First-principles data

DFT-r2SCAN gives Nb2Pd4InGa (space group Pmmm) (shear strain of +6.75% between the [001] and [100] directions) a mean distance to the nearest neighbour of 2.683 Å, a shortest distance from Nb to its first shell of neighbours of 2.766 Å and a longest distance from Nb to its first shell of neighbours of 2.926 Å.

optB88-vdW gives Ba4Co4SiGe3 (space group I4mm) a density of states within about 0.4 eV of the Fermi level of 0.763 states/eV per atom.